Computed values

compound  system  method  remark  tensile (+) or compressive (−) surface stress along the cell's 5.24 Å axis [N/m]  surface stress perpendicular to the 5.24 Å cell edge (tensile positive) [N/m]  magnitude of the shear component of the surface stress along the 5.24 Å axis [N/m]
antipolar o-ZrO2 (100) film (Pbca, freestanding, 6 cation layers thick)  indexed with a = 10.1 Å, b = 5.3 Å, c = 5.1 Å, clean slab biaxially strained by +3%  r2SCAN+rVV10  not checked against measurements; it may have no barrier to the lower form; only metastable  -2.76  -0.52  0.00